Calculated properties

1. FeS<sub>2</sub>SbTe<sub>2</sub> (P-6m2, no. 187): PBEsol ΔE<sub>f</sub> -0.02 eV per atom
2. ordered In<sub>0.25</sub>Ga<sub>0.75</sub>P (R3m, no. 160): TPSS (remark: doubtful: it includes the strain energy of another functional's geometry) ΔE<sub>f</sub> -0.33 eV per atom
3. BaCa<sub>2</sub>S<sub>3</sub> (P-3m1, no. 164): PET-OMat-S (machine-learned potential) ΔE<sub>f</sub> -2.09 eV per atom
4. Ge<sub>2</sub>Pt (P6/mmm, no. 191): vdW-DF-cx (remark: doubtful: it includes the strain energy of another functional's geometry) ΔE<sub>f</sub> 0.23 eV per atom
5. BaMnSb2 (I4/mmm): PBEsol (remark: not the ground state) ΔE<sub>f</sub> -0.43 eV per atom
6. Ta2Nb2CN3 (P-6m2): SevenNet-l3i5 (machine-learned potential) ΔE<sub>f</sub> -0.75 eV per atom
7. BaHfO<sub>6</sub>SnSr (P4<sub>2</sub>/m, no. 84): LAK (remark: doubtful: it includes the strain energy of another functional's geometry) ΔE<sub>f</sub> -3.17 eV per atom
8. CGe<sub>2</sub>Mn<sub>2</sub>Y (P4/mmm, no. 123), moments aligned ferromagnetically: PBE ΔE<sub>f</sub> -0.37 eV per atom
9. O<sub>7</sub>TeZr<sub>4</sub> (Pmm2, no. 25): r2SCAN (remark: doubtful: it includes the strain energy of another functional's geometry) ΔE<sub>f</sub> -3.25 eV per atom
10. C<sub>5</sub>Ti<sub>8</sub> (R-3m, no. 166): PBEsol (remark: doubtful: it includes the strain energy of another functional's geometry) ΔE<sub>f</sub> -0.79 eV per atom
11. ordered YMg<sub>1.5</sub>Cd<sub>2.5</sub> (Amm2, no. 38): LDA (remark: doubtful: it includes the strain energy of another functional's geometry) ΔE<sub>f</sub> -0.10 eV per atom
12. Ag<sub>3</sub>NbSe<sub>4</sub> (P-43m, no. 215): PBE ΔE<sub>f</sub> -0.45 eV per atom